Computed values

Calculations on hexagonal intermetallic Mg3ZnAl3(0001) (P6_3/m, #176) (t_film = 11.7 Å) with PBEsol yield a surface energy of 0.78 J/m².

With rev-vdW-DF2, we obtain for orthorhombic intermetallic Ta6WMo5(001) (Immm, #71) (t_film = 20.3 Å) (remark: doubtful: it includes the strain energy of another functional's geometry) a surface energy of 3.04 J/m².

Calculations on the (110) surface of MoCu5 (P4/mmm) (7.2 Å film) with PBEsol yield a work function of 4.53 eV.

Calculations on a neutral Ba vacancy in Ba2CuO2F2 (I4/mmm) (35-atom cell) with r2SCAN+SOC yield a density of states within about 0.4 eV of the Fermi level of 0.222 states/eV per atom.

Calculations on a copper-on-palladium substitution in MnP-type palladium monosilicide (1/16 substitution) with r²SCAN yield a density of states within about 0.4 eV of the Fermi level of 0.273 states/eV per atom.

Calculations on monoclinic Tl5Br4I(100) (C2/m, #12) (t_film = 6.8 Å) with HSE06 yield a calculated smallest direct gap of 3.161 eV.

With PBEsol, we obtain for hexagonal intermetallic Mn5Co(10-10) (P-62m, #189) (t_film = 3.7 Å) (remark: doubtful) a net magnetic moment of 1.07 μB per atom.

Calculations on a selenium-on-tellurium substitution (next to 4 Ba and 2 La) in tetragonal barium lanthanum telluride (BaLaTe2) (P4/mmm, #123) (1/16 substitution) with r2SCAN+SOC yield a density of states within about 0.4 eV of the Fermi level of 0.555 states/eV per atom.

Calculations on monoclinic intermetallic IrCo3Ni (Cm, #8) with HSEsol yield a net magnetic moment of 1.51 μB per atom.

Calculations on orthorhombic Ga2In3As3Sb2(100) (Imm2, #44) (t_film = 4.3 Å) with HISS yield an electron affinity of 3.82 eV.

With HSE12s, we obtain for cubic intermetallic ZrFeCo4 (F-43m, #216) a density of states within about 0.4 eV of the Fermi level of 0.444 states/eV per atom, a spin polarisation near the Fermi level of -16.80 % and a largest spin moment on one atom of 3.503 μB.

Calculations on the neutral hafnium self-interstitial in rhombohedral magnesium hafnate (R-3, #148) (supercell size: 40 atoms) with PBEsol+SOC yield a net spin moment of the cell of 1.98 μB, a largest spin moment on one atom of 0.688 μB and a largest orbital moment on one atom, in size of 0.095 μB.

With r2SCAN+rVV10, we obtain for a 2D sheet of monoclinic TaZr3Se7Te (Cm, #8) (1 ML) a work function of 5.09 eV.

Calculations on a (11-20)-oriented surface of trigonal magnesium yttrium arsenide (Mg2YAs2) (P-3m1, #164) (t_film = 10.7 Å) with optB88-vdW yield a density of states within about 0.2 eV of the Fermi level of 0.455 states/eV per atom.

With HSE06, we obtain for a carbon-on-arsenic substitution in SC16 gallium monoarsenide (x_C = 6.25%) a calculated gap between filled and empty levels of 0.000 eV.

Calculations on orthorhombic intermetallic Zr10AlSn5 (Amm2, #38) (long dopant–dopant distance) with rVV10 yield a density of states within about 0.4 eV of the Fermi level of 0.647 states/eV per atom.

With PBEsol, we obtain for Ba2Sr2N2FBr (P2/m) (remark: doubtful) a hole mass (harmonic mean over directions) of 2.030 m_e.

Calculations on a (0001) film of Ru2IrO6 (about 8 Å thick ({111} on the underlying cubic axes), with S for the outermost O) with HSE06 yield a density of states within about 0.2 eV of the Fermi level of 0.407 states/eV per atom.

Calculations on a 2D sheet of orthorhombic Cr2Te2BrI (Pmm2, #25) (1 ML) with HISS yield a net magnetic moment of 1.00 μB per atom.

With vdW-DF3-opt1, we obtain for a silicon-on-aluminum substitution (next to 1 As, 1 Ga and 2 P) in triclinic Al3Ga5P5As3 (P1, #1) (1/6 substitution) (remark: doubtful: it includes the strain energy of another functional's geometry) a substitution energy of 1.15 eV.

Calculations on a tungsten-on-titanium substitution in tetragonal titanium tantalum nitride (Ti4TaN4) (I4/m, #87) (1/16 substitution) with SCAN+rVV10 (remark: doubtful: it includes the strain energy of another functional's geometry) yield a substitution energy of 3.14 eV.

With PET-OMat-S (machine-learned potential), we obtain for a bismuth-on-antimony substitution in hexagonal scandium hafnium antimonide (Sc3Hf2Sb3) (P6_3/mcm, #193) (1/12 substitution) a substitution energy of 0.95 eV.

With MACE-MPA-0 (machine-learned potential), we obtain for tetragonal Pb4SSe3 (P4/mmm, #123) a volume of 29.5 Å³ per atom.

Calculations on a lead-on-tin substitution in triclinic yttrium tin telluride (Y2SnTe4) (P-1, #2) (1/5 substitution) with HSE06 yield a substitution energy of -0.48 eV.